| Crystal | Case | Theory | Site-projected magnetic moment of the F (atomic spheres) at 7.21 fs [μ_B] | Site-projected magnetic moment of the F (atomic spheres) at 16.39 fs [μ_B] | Site-projected magnetic moment of the F (atomic spheres) at 28.96 fs [μ_B] | Site-projected magnetic moment of the F (atomic spheres) at 42.3 fs [μ_B] | Site-projected magnetic moment of the F (atomic spheres) at 59.14 fs [μ_B] |
|---|---|---|---|---|---|---|---|
| initially bare cubic TaN(100), then modified (added F: 10.4 per nm²) | recoil ejection of F from the surface, PKA: outermost F with 1 F–Ta bond to the surface, E_PKA = 6.123 eV, direction: outward normal, cell: 0.77 nm², temperature: 0 K, one trajectory | r2SCAN molecular dynamics | 0.00 | 0.01 | 0.34 | 0.50 | 0.57 |